First-principles data

Experiment gives CeO2 (Fm-3m) a formation enthalpy of -1089 kJ/mol, or -3.762 eV/atom (fluorite, 298 K). According to r2SCAN+U, ceria (CeO2) (space group Fm-3m) has an E_form of -3.82 eV atom⁻¹.
At the DFT-r2SCAN level, the Zr2Pb (11-20) surface (space group P63/mmc) shows a workfunction of 3.99 eV.
At the r2SCAN+rVV10 level, the (100) surface of Mg3HgSe4 (space group Pm-3m) shows a surface energy γ of 0.47 J/m2.
According to DFT-r2SCAN, LiMgB3C3 (space group R-3c) has a magnetic moment of 0.00 Bohr magnetons per atom.
According to DFT-r2SCAN, KRh2O4 (space group Pmmn) has an E_form of -1.19 eV atom⁻¹.
According to DFT-r2SCAN, ZnMnN2 (space group P3m1) has a density of 6.23 g cm⁻³, an E_compound − E_competing phases of 22 meV/atom and an E_coh per atom of 3.85 eV atom⁻¹.
According to DFT-r2SCAN, Cu4Si (space group I4/m) has a V/N of 11.6 Å³ per atom.
According to r2SCAN+U, Y11MnW12O48 (space group P2/m) has a density of 7.17 g cm⁻³ and an E_compound − E_competing phases of 89 meV/atom.
At the DFT-r2SCAN level, Zr2N2Te (space group C2/c) (elements: metals) (remark: another defect is cheaper) shows a ΔE for the lowest-energy site swap of two unlike atoms of 11.08 eV.
At the DFT-r2SCAN level, SrCo2O4 (space group Pnma) shows an E_form of -1.78 eV atom⁻¹.
At the DFT-HSE06 level, Li8Sr8Mg2Ga8Al13SiN31 (space group P1) shows a theoretical energy gap of 3.28 eV.
According to DFT-r2SCAN, Zr11PdAu3C10 (space group P-3) has an E_form of -0.86 eV atom⁻¹.
At the DD-RSH-CAM with spin-orbit coupling level, LiAgInAlO4 (space group P21/m) shows a theoretical smallest vertical gap relative to the band gap E_g, both from DD-RSH-CAM of 0.02 eV.
According to r2SCAN+rVV10, CsBe4As3 (space group P4/mmm) (elements: metals) has a ΔE for the lowest-energy site swap of two unlike atoms of 3.48 eV.
According to r2SCAN+rVV10, AgHg4Cd6InTe6Se6 (space group P1) (no spin) has a V/N of 31.3 Å³ per atom.
According to r2SCAN with the RPA's correction, a neutral oxygen-site vacancy in Sr2TiGeO6 (space group Fm-3m) has an oxygen vacancy energy E_vac with the random-phase approximation (RPA) correction of 5.21 eV.